Simulation summary

When a sheet of HfSn3S6Se2 is calculated with DFT-PBEsol, the energy of mixing from Sn2S3Se and Hf2S3Se as such sheets is 46.33 meV/atom.